Compound & System & Method & Remark & VRH bulk modulus [GPa] & Shear modulus (Voigt–Reuss–Hill average) [GPa] \\
\hline
polar orthorhombic Hf$_{0.5}$Zr$_{0.5}$O$_2$ (space group Pca2_1) with 3.12% of the cations replaced by Sc and 1.56% of the anions replaced by F & stress-free, one quasi-random Zr16Hf15ScO63F cell & r2SCAN & not checked against measurements & 212 & 111 \\
polar orthorhombic (Pca21) HfO$_2$ with La on 9.38% of the cation sites and V on 9.38% of the cation sites & stress-free, one quasi-random Hf26La3V3O64 cell & LDA & not checked against measurements & 93 & 70 \\
polar orthorhombic (Pca21) Hf$_{0.5}$Zr$_{0.5}$O$_2$ with Y on 6.25% of the cation sites and P on 6.25% of the cation sites & stress-free, one quasi-random Hf14Zr14Y2P2O64 cell & PBEsol & not checked against measurements & 179 & 82 \\
vacancy-compensated Na-doped Pca2₁ Hf$_{0.5}$Zr$_{0.5}$O$_2$, Na on 6.25% of cation sites and vacancies on 4.69% of O sites & stress-free, one quasi-random Hf15Zr15Na2O61 cell & r2SCAN+rVV10 & not checked against measurements & 195 & 84 \\
C-doped m-HfO$_2$ (P21/c), 1.56% of anion sites substituted, with 1.56% compensating O vacancies & stress-free, Hf32CO62 cell & r2SCAN+rVV10 & not checked against measurements & 209 & 102 \\
Tb-doped monoclinic Hf$_{0.5}$Zr$_{0.5}$O$_2$ (P21/c) with Tb on 18.8% of cation sites and charge-compensating vacancies on 4.69% of O sites & stress-free, one quasi-random Hf13Zr13Tb6O61 cell & r2SCAN+rVV10 & not checked against measurements & 180 & 84 \\
tetragonal P42/nmc ZrO$_2$ co-doped with Al on 3.12% of cation sites and Cl on 1.56% of anion sites & stress-free, one quasi-random Zr31AlO63Cl cell & r2SCAN+rVV10 & not checked against measurements & 184 & 65 \\
vacancy-compensated Ho-doped Pca2₁ ZrO$_2$, Ho on 6.25% of cation sites and vacancies on 1.56% of O sites & stress-free, one quasi-random Zr30Ho2O63 cell & LDA & not checked against measurements & 220 & 100 \\
polar orthorhombic (Pca21) HfO$_2$ with Sc on 9.38% of the cation sites and V on 9.38% of the cation sites & stress-free, one quasi-random Hf26Sc3V3O64 cell & PBEsol & not checked against measurements; uncertain, as one strain is very soft & 149 & 69 \\
germanium-doped Hf$_{0.75}$Zr$_{0.25}$O$_2$ in the polar Pca2_1 phase, Ge on 3.12% of cation sites & stress-free, one quasi-random Hf23Zr8GeO64 cell & r2SCAN & not checked against measurements & 203 & 107 \\
P21/c HfO$_2$ co-doped with 6.25% La on the cation sublattice and 3.12% H on the anion sublattice & stress-free, one quasi-random Hf30La2O62H2 cell & r2SCAN+rVV10 & not checked against measurements & 174 & 94 \\
polar orthorhombic ZrO$_2$ (space group Pca2_1) with 3.12% of the cations replaced by Sc and 1.56% of the anions replaced by H & stress-free, one quasi-random Zr31ScO63H cell & r2SCAN & not checked against measurements & 204 & 105 \\